Simulation summary

PtNi7B4 [Cmm2, no. 35] by r2SCAN+rVV10 (remark: doubtful: it includes the strain energy of another functional's geometry) → ΔEf -0.3 eV atom⁻¹
CrInTe4 [P2/m, no. 10] by PBEsol → ΔEf -0.1 eV atom⁻¹
Sn3Ge2Si3 [P3m1] by AM05+SOC (remark: doubtful: it includes the strain energy of another functional's geometry) → ΔEf 0.2 eV atom⁻¹
TaPd7 [C2/m, no. 12] by PBEsol → ΔEf -0.3 eV atom⁻¹
Hf5W2 [R-3m, no. 166] by optB88-vdW (remark: doubtful: it includes the strain energy of another functional's geometry) → ΔEf 0.1 eV atom⁻¹
Ti2FeAuCo2Al2 [P-4m2] by MS-B86bl (remark: not the ground state; doubtful) → ΔEf -0.6 eV atom⁻¹
Ba2Ca2ZnCd [Amm2, no. 38] by LDA (remark: doubtful: it includes the strain energy of another functional's geometry) → ΔEf -0.2 eV atom⁻¹
NiCo2CuSn4 [C2/m, no. 12] by AM05 (remark: doubtful: it includes the strain energy of another functional's geometry) → ΔEf 0.0 eV atom⁻¹
La4PdPS2 [P2/m, no. 10] by r2SCAN+D3(BJ) (remark: doubtful: it includes the strain energy of another functional's geometry) → ΔEf -1.9 eV atom⁻¹
AgGaOS [P21/c, no. 14] by PBEsol → ΔEf -0.9 eV atom⁻¹
HfPtSnS6 [Cm] by TM (remark: doubtful: it includes the strain energy of another functional's geometry) → ΔEf -0.9 eV atom⁻¹
YGeSi [Cmcm, no. 63] by PBEsol → ΔEf -0.7 eV atom⁻¹
MgMoF6 [R-3, no. 148] by r2SCAN (remark: doubtful: it includes the strain energy of another functional's geometry) → ΔEf -3.1 eV atom⁻¹
TiNbAlC [P-6m2, no. 187] by WC (remark: doubtful: it includes the strain energy of another functional's geometry) → ΔEf -0.7 eV atom⁻¹
Fe4Mn8In3Ga [Pm-3m] by r2SCAN → ΔEf 0.0 eV atom⁻¹
AlBSb2 [R3m, no. 160] by PBEsol → ΔEf 0.3 eV atom⁻¹